crystal & symmetry & case & functional & result \\
\hline
orthorhombic HgO6PdRh2 & Cmmm, no. 65 & - & DFT-HSE06 & electronic DOS in a window of about ±0.4 eV centered on the Fermi energy 0.248 states/eV per atom \\
monoclinic AgAu2Ba8P & P2/m, no. 10 & neutral N interstitial (N_{i}), 24-atom cell & DFT-HSE06 & electronic DOS in a window of about ±0.4 eV centered on the Fermi energy 0.577 states/eV per atom \\
orthorhombic Ba2Ga3Pt4Sb & C222, no. 21 & substitutional La on the Ba site (La_{Ba}), 1 in 6 & SCAN+rVV10 & electronic DOS in a window of about ±0.4 eV centered on the Fermi energy 0.385 states/eV per atom \\
hexagonal Pt2Sn2Zn3 & P6_3/mmc, no. 194 & substitutional As on the Sn site (As_{Sn}), 1 in 12 & DFT (LDA) & electronic DOS in a window of about ±0.4 eV centered on the Fermi energy 0.279 states/eV per atom \\
Cr3C2 & Cmcm & Ti substituting for Cr (site 2 of 2), 1 in 18 & DFT-r2SCAN & electronic DOS in a window of about ±0.4 eV centered on the Fermi energy 0.722 states/eV per atom \\
tetragonal AgIn2MnSe4 & I-42m, no. 121 & neutral vacancy on the In sublattice (V_{In}), 32-atom cell & OFR2 & electronic DOS in a window of about ±0.4 eV centered on the Fermi energy 0.151 states/eV per atom; spin polarization near the Fermi level -29.62 %; net magnetic moment of the simulation cell (spin only) 19.42 μ_B; largest on-site spin moment 4.293 μ_B \\
tetragonal AgAl2Zr2 & P4/mbm, no. 127 & - & optB88-vdW & electronic DOS in a window of about ±0.4 eV centered on the Fermi energy 0.535 states/eV per atom \\
HfTa2MoC4 & I-4m2 & Sn substituting for Ta (site 1 of 2), 25% Sn & DFT-HSE06 & electronic DOS in a window of about ±0.4 eV centered on the Fermi energy 0.246 states/eV per atom \\
hexagonal Ca2Ir3Ti & P6_3/mmc, no. 194 & substitutional Ta on the Ti site (Ta_{Ti}), 1 in 6 & DFT-r2SCAN & electronic DOS in a window of about ±0.4 eV centered on the Fermi energy 0.627 states/eV per atom \\
monoclinic C3Cr2La2 & C2/m, no. 12 & - & r²SCAN+SOC & electronic DOS in a window of about ±0.4 eV centered on the Fermi energy 0.642 states/eV per atom \\
monoclinic HfN6Sc5 & C2/m, no. 12 & - & r²SCAN+SOC & electronic DOS in a window of about ±0.4 eV centered on the Fermi energy 0.124 states/eV per atom \\
FeIr4 & C2/m & - & DFT-HSE06 & electronic DOS in a window of about ±0.4 eV centered on the Fermi energy 0.532 states/eV per atom; largest on-site spin moment 3.612 μ_B \\
TaAu5 & P4/mmm & - & DFT (LDA) & electronic DOS in a window of about ±0.4 eV centered on the Fermi energy 0.455 states/eV per atom \\
orthorhombic Hf5Ru6Sn & Immm, no. 71 & neutral vacancy on the Hf sublattice (V_{Hf}) (site 3 of 3), 24-atom cell & DFT-HSE06 & electronic DOS in a window of about ±0.4 eV centered on the Fermi energy 0.373 states/eV per atom \\
monoclinic tantalum diselenide & Cm, no. 8 & substitutional Si on the Se site (Si_{Se}) (site 1 of 2), 1 in 24 & HSE06+D3(BJ) & electronic DOS in a window of about ±0.4 eV centered on the Fermi energy 0.326 states/eV per atom \\
Pd5Al6 & C2/m & - & DFT-r2SCAN & electronic DOS in a window of about ±0.4 eV centered on the Fermi energy 0.303 states/eV per atom \\
cubic AgCo4Nb & F-43m, no. 216 & neutral Nb-on-Ag antisite (Nb_{Ag}), 24-atom cell & HISS & electronic DOS in a window of about ±0.4 eV centered on the Fermi energy 0.357 states/eV per atom; spin polarization near the Fermi level 7.08 %; net magnetic moment of the simulation cell (spin only) 28.64 μ_B; largest on-site spin moment 2.088 μ_B \\
monoclinic Cu3InO6 & C2/m, no. 12 & substitutional Hg on the Cu site (Hg_{Cu}) (4-fold site), 1 in 9 & BLYP & electronic DOS in a window of about ±0.4 eV centered on the Fermi energy 0.643 states/eV per atom \\
tetragonal Ca4Se5Y & I4/mmm, no. 139 & neutral vacancy on the Ca sublattice (V_{Ca}) (site 1 of 2), 30-atom cell & DFT-r2SCAN & electronic DOS in a window of about ±0.4 eV centered on the Fermi energy 0.084 states/eV per atom \\
rock-salt ScN & Fm-3m & Hf substituting for Sc, 12.5% Hf & LDA+SOC & electronic DOS in a window of about ±0.4 eV centered on the Fermi energy 0.105 states/eV per atom \\
tetragonal RhTa2V & P4_2/mmc, no. 131 & - & DFT-r2SCAN & electronic DOS in a window of about ±0.4 eV centered on the Fermi energy 0.807 states/eV per atom \\
tetragonal IrNi2Rh & I-4m2, no. 119 & substitutional Pd on the Rh site (Pd_{Rh}), 1 in 9 & DFT-HSE06 & electronic DOS in a window of about ±0.4 eV centered on the Fermi energy 0.792 states/eV per atom \\
HfCo8 & I4/mmm & - & BEEF-vdW & electronic DOS in a window of about ±0.4 eV centered on the Fermi energy 1.064 states/eV per atom; spin polarization near the Fermi level -64.98 %; largest on-site spin moment 1.456 μ_B \\
orthorhombic Au8CuSn2 & Immm, no. 71 & neutral C interstitial (C_{i}), 33-atom cell & DFT-PBEsol & electronic DOS in a window of about ±0.4 eV centered on the Fermi energy 0.328 states/eV per atom \\